First-principles data

Within revPBE, a neutral Li vacancy in LiAlBr4 [Cmmm] (48-atom cell) is found to have a theoretical maximum gap around the Fermi energy of 2.696 eV and a theoretical occupied-unoccupied gap of 0.000 eV. La incorporated on the Sr sublattice in cubic perovskite O<sub>3</sub>SrTi (sublattice concentration 1/8) was studied in r2SCAN (remark: doubtful: the cell's symmetry or starting geometry may have kept it from a lower structure), where its substitution energy equals -1.1 eV. The (100) surface plane of AgHfTi [I4mm] (4.6 Å thick film) was studied in PBEsol, where its surface energy equals 2.0 J m⁻². The (110) surface of NbAs [I41md] (3.6 Å film) was studied in LDA, where its work function Φ equals 4.5 eV. Within PBE, NbVN2 [P3m1] is found to have a heat of formation of -0.8 eV atom⁻¹. Within PBEsol, the (100) surface of Te8Se [C2] (14.8 Å film) is found to have an average nearest-neighbor distance of 2.786 Å, a distance between the top and bottom atomic planes of the slab of 13.12 Å and a shortest interatomic distance d<sub>min</sub> of 2.585 Å. Within HSE06@PBE, the (0001) surface plane of O<sub>2</sub>Sn [P3<sub>2</sub>21] (8.4 Å thick film) is found to have an electron affinity χ of 5.3 eV. As measured, O2Sn (rutile, P42/mnm) has an electron affinity of 4.5 eV (approximate, from conduction band minimum versus vacuum). A two-dimensional crystal of tetragonal BiIO (2-layer slab) was studied in LAK, where its E<sub>vac</sub> − E<sub>VBM</sub> equals 6.6 eV.